{"formula": "MnCoAl", "sg": "I4mm", "case": "double counting: fixed, kelvin: 600", "xc": "r2SCAN+DMFT at 600 K with a fixed double counting", "smaller of the magnetic-ion shares of the valence and conduction band edge states in DMFT, taken as 0 when no gap exists or a wide band sets it [%]": 0.00}